Compound	System	Method	Interatomic distance from V to each of its 3 nearest C among the neighbours of V and of its original site [angstrom]	V–C bond-stretching force constant k (3 closest C among the neighbours of V and of its original site) [eV/Å²]	Interatomic distance from V to each of its 3 nearest Si among the neighbours of V and of its original site [angstrom]	V–Si bond-stretching force constant k (3 closest Si among the neighbours of V and of its original site) [eV/Å²]	V–Si distance (4th to 6th nearest Si among the neighbors of V and of its initial site) [angstrom]	V–Si stretching force constant for the 4th to 6th nearest Si among the neighbors of V and of its initial site [eV/Å²]
3C-silicon carbide	substitutional vanadium impurity at the C site, relaxed off-site V, interstitial–vacancy-like configuration, defect charge +3	PBEsol	1.99	10.0	2.27	12.8	2.49	7.2